Simulation summary

According to HSE06 (partly with r2SCAN force constants) + T-matrix, I on C's site in 4H-SiC (P63mc) (4H polytype, hexagonal (h) C site, charge +3) (remark: not checked against measurements; the defect's scattering is probably a little low; a weak resonance can come from the cell's size; from a small supercell, whose images affect the defect strongly) has a resonant phonon-scattering frequency of 4.0 THz.

At the r2SCAN + T-matrix level, a Pd_Si center in c-Si (electrically neutral) (remark: not checked against measurements; rough, as its electronic state depends on the k-points; rough, as an atom is too loosely held to be harmonic) shows a resonant phonon-scattering frequency of 1.1 THz.